First-principles data

Calculations on TlLi2AsI6 in R-3 with MACE-MPA-0 (machine-learned potential) yield a B0 of 11 GPa.